First-principles data

a free-standing (110) film of 7 cation layers cut from monoclinic (P21/c) HfO2, bare; one-shot HSE06 on r2SCAN+rVV10 orbitals and geometries (remark: not checked against measurements; the k-mesh can miss a band edge); ionisation energy (face with the higher vacuum level) 6.49 eV; ionisation energy (face with the lower vacuum level) 6.44 eV; electron affinity (face with the higher vacuum level) 1.56 eV; electron affinity (face with the lower vacuum level) 1.51 eV; calculated band gap (counting any surface states) 4.93 eV
t-ZrO₂ (001) slab in vacuum (P42/nmc, 6 cation layers), indexed with a = 3.6 Å, b = 3.6 Å, c = 5.2 Å, 1 × (3 O → 2 N) per face per 26 Å² cell; HSE06 on r2SCAN+rVV10 geometries (remark: not checked against measurements; it may have no barrier to the lower form; only metastable; the k-mesh can miss a band edge); ionisation energy (mean of both faces) 5.41 eV; electron affinity (mean of both faces) 2.49 eV; calculated band gap (counting any surface states) 2.92 eV
t-Hf₀.₅Zr₀.₅O₂ (110) slab in vacuum (P42/nmc, 2 cation layers), hkl relative to a 3.6 Å × 3.6 Å × 5.2 Å cell, alternating Hf and Zr cation planes, each surface covered with 2 H₂O per 26 Å² cell; r2SCAN+rVV10 (remark: not checked against measurements; sensitive to the arrangement of H; the k-mesh can miss a band edge); ionisation energy (mean of both faces) 5.64 eV; electron affinity (mean of both faces) 0.81 eV; calculated band gap (counting any surface states) 4.84 eV
free-standing (01-11) film of 6 cation layers cut from hexagonal (P-3m1) La2O3, indices referred to a 3.9 × 3.9 × 6.1 Å cell, in-plane lattice parameters optimized, as-cut areas used, clean surfaces; one-shot HSE06 on r2SCAN+rVV10 orbitals and geometries (remark: not checked against measurements; the k-mesh can miss a band edge); ionisation energy (mean of both faces) 5.88 eV; electron affinity (mean of both faces) 1.05 eV; calculated band gap (counting any surface states) 4.83 eV
t-ZrO₂ (101) slab in vacuum (P42/nmc, 6 cation layers), hkl for a 3.6 × 3.6 × 5.2 Å cell, bare, 2 × (Zr → La) and 1 V_O per 45 Å² cell, dopants mid-slab; r2SCAN+rVV10 (remark: not checked against measurements; the doped film is only metastable; the k-mesh can miss a band edge); ionisation energy (face with the higher vacuum level) 7.15 eV; ionisation energy (face with the lower vacuum level) 6.66 eV; electron affinity (face with the higher vacuum level) 3.41 eV; electron affinity (face with the lower vacuum level) 2.92 eV; calculated band gap (counting any surface states) 3.74 eV
unsupported (101) slab of rutile SnO₂ (space group P42/mnm) containing 6 cation layers, 1 HCl adsorbed on each surface per 27 Å² cell; one-shot HSE06 on r2SCAN+rVV10 orbitals and geometries (remark: this method missed its lab check; sensitive to the arrangement of H; the k-mesh can miss a band edge); ionisation energy (from the bulk band edge, mean of both faces) 9.14 eV
unsupported (110) slab of rutile TiO₂ (space group P42/mnm) containing 2 cation layers, zero adsorbate coverage; r2SCAN+rVV10 (remark: not checked against measurements; the k-mesh can miss a band edge); ionisation energy (mean of both faces) 7.82 eV; electron affinity (mean of both faces) 5.01 eV; calculated band gap (counting any surface states) 2.81 eV
a free-standing (110) film of 10 cation layers cut from zinc blende (F-43m) AlN, indexed on a 4.4 × 4.4 × 4.4 Å cell, bare; HSE06 on r2SCAN+rVV10 geometries (remark: not checked against measurements; the k-mesh can miss a band edge); ionisation energy (mean of both faces) 6.38 eV; electron affinity (mean of both faces) 2.35 eV; calculated band gap (counting any surface states) 4.03 eV
a free-standing (001) film of 5 cation layers cut from α-PbO2-type (Pbcn) GeO2, indexed on a 4.3 × 5.3 × 4.8 Å cell, bare; one-shot HSE06 on r2SCAN+rVV10 orbitals and geometries (remark: not checked against measurements; the k-mesh can miss a band edge); ionisation energy (mean of both faces) 9.99 eV; electron affinity (mean of both faces) 5.47 eV; calculated band gap (counting any surface states) 4.52 eV
freestanding (101̄0)-oriented α-Ga₂O₃ (corundum structure, R3̄c) film 6 cation layers thick, indices in the a, b, c = 5.0, 5.0, 13.4 Å setting, adsorbate-free; one-shot HSE06 on r2SCAN+rVV10 orbitals and geometries (remark: this method missed its lab check; the k-mesh can miss a band edge); ionisation energy (from the bulk band edge, mean of both faces) 8.72 eV
substrate-free HfO₂ film 6 cation layers thick, cut parallel to the (001) plane of the monoclinic P21/c crystal, 2×1 cell, bare, doped with 2 La for Hf and 1 O vacancy per 53 Å² cell, dopants in the outermost cation layer; r2SCAN+rVV10 (remark: not checked against measurements; includes a lasting rearrangement of the host; the k-mesh can miss a band edge); ionisation energy (face near the dopants) 5.58 eV; ionisation energy (far face) 7.40 eV; electron affinity (face near the dopants) 1.62 eV; electron affinity (far face) 3.43 eV; calculated band gap (counting any surface states) 3.96 eV
vacuum-separated HfO₂ (001) slab containing 6 cation planes and constructed from the non-centrosymmetric orthorhombic structure (space group Pca2_1), c as the polar axis, (1×2) cell, adsorbates: 2 OH⁻ (positive face) and 2 H⁺ (negative face), defects per 52 Å² cell: 2 Lu_Hf and 1 V_O, dopant site: outermost cation layer at the negative polar face; one-shot HSE06 on r2SCAN+rVV10 orbitals and geometries (remark: not checked against measurements; sensitive to the arrangement of H; the k-mesh can miss a band edge; 4f levels left out); ionisation energy (polarization's positive face) 7.51 eV; ionisation energy (polarization's negative face) 6.25 eV; electron affinity (polarization's positive face) 2.81 eV; electron affinity (polarization's negative face) 1.54 eV; calculated band gap (counting any surface states) 4.71 eV